Simulation summary

| crystal | symmetry | case | functional | result |
|---|---|---|---|---|
| SrPtAl₃ | No. 42 | - | HSE06 | DOS within ~0.4 eV of E_F 0.387 states/eV per atom; Voigt–Reuss–Hill shear modulus 39.30 GPa; Hill Young's modulus E_H 101.2 GPa; Poisson's ratio ν_H in the Hill approximation 0.287; polycrystalline P-wave velocity 4.764 km s⁻¹; transverse sound velocity v_t of the polycrystalline aggregate 2.602 km s⁻¹ |
| Mg2SiO4 | P-3m1 | Au substituting for Si, 1 in 6 | MGGAC | total spin moment per cell 1.003 μ_B; largest local spin magnetic moment μ_spin 0.610 μ_B |